Simulation summary

Hf9TiIn2 (P4/mmm), neutral Ti-on-In antisite, 24-atom cell, from the pure elements by hybrid DFT (HSE06) (remark: doubtful: it includes the strain energy of another functional's geometry) -> defect formation energy 1.2 eV
AgCu2 (I4/mmm), neutral silver-on-copper antisite, 27-atom simulation cell, Cu-rich chemical potentials by BEEF-vdW (remark: doubtful: it includes the strain energy of another functional's geometry) -> defect formation energy 0.2 eV
AgTl2CrCl6 (C2/m), neutral chlorine self-interstitial, supercell size: 30 atoms by r²SCAN+rVV10 -> net spin magnetic moment per cell 8 μB, maximum site-projected spin moment 2.740 μB
In3Se (R-3m), (10-10) surface, 3.4 Å film by DFT-PBEsol (remark: doubtful) -> density of states N(E) averaged over approximately E_F ± 0.2 eV 0.240 states/eV per atom
CaTiF6 (calcium hexafluorotitanate) (Fm-3m), (001) surface, 16.5 Å thick film by HISS -> ionisation energy 12.0 eV
Sc4IrCoNi2 (R-3m), (11-20) surface, 8.9 Å thick film by GAM -> electron work function 3.6 eV
Pt3Pd2 (I4/mmm) by EAM (force field) -> elastic tensor component C44 81.87 GPa, polycrystalline Poisson's ratio ν (Hill average) 0.391, polycrystalline P-wave velocity 4.460 km/s, S-wave velocity of the polycrystalline material 1.887 km/s, elastic Debye temperature θ_D 258.5 K
Ca4N2BrI (R-3m), (11-20) surface, 7.4 Å film by r²SCAN+rVV10+SOC (remark: doubtful: it includes the strain energy of another functional's geometry) -> specific surface energy 0.9 J/m2
ZnAu2F8 (P2_1/c) by hybrid DFT (HSE06) -> calculated largest gap near E_F 4.120 eV, calculated electronic gap between occupied and empty levels 4.120 eV
TaNb2WS8 (Imm2), neutral W-on-Nb antisite, 24-atom cell, from the pure elements by r²SCAN+D3(BJ) -> defect formation energy 0.8 eV
Ta4FeRh (P4/mcc) by DFT (r2SCAN) -> unit-cell parameter a 6.142 Å, lattice constant c 5.160 Å, ρ 15.05 g/cm^3, nearest-neighbor distance averaged over all atoms 2.572 Å, shortest nearest-neighbor distance 2.571 Å
CsICl6 (R-3m), (11-20) surface, 5.0 Å film by DFT (LDA) -> specific surface energy 0.1 J/m2
Ba2TiS3Se (Immm), (010) surface, 9.8 Å thick film by DFT (r2SCAN) -> ionisation energy 4.5 eV
MgCd4ZnTe6 (P3m1), Sb substituting for Te (site 5 of 6), 4.17% Sb by hybrid DFT (HSE06) (remark: doubtful: a missing or small moment may come from starting with too little spin, or none) -> net spin magnetic moment per cell 0.000 μB, maximum site-projected spin moment 0.000 μB
AuCoS2 (R-3m), (10-10) surface, 4.8 Å thick film by DFT-PBEsol (remark: doubtful) -> specific surface energy 1.0 J/m2
Zr3SnO8 (Immm) by DFT-PBEsol -> electron effective mass 0.60 m0
MgHfO3 (magnesium hafnate) (R-3) by hybrid DFT (HSE06) -> calculated E_g^dir 6.798 eV
SrRu2SiP (I4mm), (100) surface, 6.2 Å film by PET-MAD-S 1.6 (machine-learned potential) -> specific surface energy 1.8 J/m2
BaAu2AgGa (I-4m2), (100) surface, 8.9 Å thick film by SCAN+rVV10 (remark: doubtful) -> density of states N(E) averaged over approximately E_F ± 0.2 eV 0.414 states/eV per atom
Mn11Si5 (Pm-3m) by DFT-PBEsol (remark: doubtful) -> density of states N(E) averaged over approximately E_F ± 0.4 eV 1.003 states/eV per atom, near-E_F spin polarization 54.75 %, maximum site-projected spin moment 2.183 μB
RhCo3Ni2Al6 (Fmmm), Pd substituting for Ni, 1 in 4 by DFT-PBEsol (remark: doubtful) -> near-E_F spin polarization -0.56 %, net spin magnetic moment per cell 1.875 μB
Ag2CrGaF8 (Cmmm) by DFT-PBEsol -> G_Hill 11.05 GPa, Young's modulus (Voigt–Reuss–Hill average) 31.09 GPa, maximum site-projected spin moment 2.475 μB, polycrystalline Poisson's ratio ν (Hill average) 0.408, polycrystalline P-wave velocity 3.839 km/s, S-wave velocity of the polycrystalline material 1.517 km/s
HoAu2In (Fm-3m) by hybrid DFT (HSE06) -> total magnetic moment per atom 0.8 Bohr magnetons per atom
Hf2TaS3Se3 (R3), sheet, layer number N = 1 by r²SCAN-L -> density of states N(E) averaged over approximately E_F ± 0.2 eV 0.457 states/eV per atom
TiNi6Zn (P4/mmm), neutral titanium vacancy defect, supercell size: 32 atoms by DFT-PBEsol -> density of states N(E) averaged over approximately E_F ± 0.4 eV 1.067 states/eV per atom, near-E_F spin polarization -32.21 %, net spin magnetic moment per cell 6.986 μB, maximum site-projected spin moment 0.402 μB
ordered Sn0.6Ge0.4 (Imm2) by PET-OMAD-S (machine-learned potential) -> S-wave velocity of the polycrystalline material 1.935 km/s, elastic Debye temperature θ_D 208.1 K
SrAg2Te2 (C2/c), (001) surface, 6.8 Å thick film by hybrid DFT (HSE06) -> ionisation energy 5.0 eV
Ti5In3 (Cmmm), substitutional tin on the indium site (next to 4 In and 8 Ti), on 1 of 12 sublattice sites by optB88-vdW -> density of states N(E) averaged over approximately E_F ± 0.4 eV 1.264 states/eV per atom
Pd7CuP2 (I4/mmm), (100) surface, 5.8 Å film by DFT (r2SCAN) -> specific surface energy 1.3 J/m2
Pd2AuBi4 (R-3m), neutral palladium-on-gold antisite, relative to the pure elements, supercell of 28 atoms by DFT (r2SCAN) -> defect formation energy -0.3 eV
FePt5 (P-62m) by PBEsol+DMFT -> largest paramagnetic-state d-shell local moment at long times 2.975 μB, largest unscreened (instantaneous) d-shell local moment 3.103 μB
CaCu2Zn2 (I4/mmm), neutral zinc vacancy defect (5-fold site), relative to the pure elements, supercell of 30 atoms by vdW-DF-cx (remark: doubtful: it includes the strain energy of another functional's geometry) -> defect formation energy 1.1 eV